First-principles data

HSE06 on r²SCAN geometries predicts that a Ga atom (neighbours O at 1.82, 1.85 and 1.89 Å; nearest metal Zn at 3.16 Å; 1.84 Å from the defect) with the most spin in its sphere at an O vacancy (charge +1; the missing O was bonded to 2 In, 1 Ga and 1 Zn; nearest metals Ga at 1.8 Å, Zn at 2.3 Å, In at 2.4 Å, In at 3.1 Å and Ga at 3.7 Å) in low-density amorphous InGaZnO4 (5.24 g/cm³) (remark: not checked against measurements; a learned potential made the glass; this method's Ga and In couplings were 30 to 70% too small in two measured radicals; the isotropic part lacks core polarization; this form is never the stable one in HSE06) has an isotropic ⁶⁹Ga hyperfine coupling of 2026 MHz, a principal ⁶⁹Ga hyperfine value (smallest in size) of 1961 MHz, a principal ⁶⁹Ga hyperfine value (middle in size) of 1961 MHz and a principal ⁶⁹Ga hyperfine value (largest in size) of 2155 MHz.